r2SCAN meta-GGA predicts that Ba2AgAl2O6 (C2/m) has a ⟨dNN⟩ (Al site, 3-fold coordination) of 1.756 Å.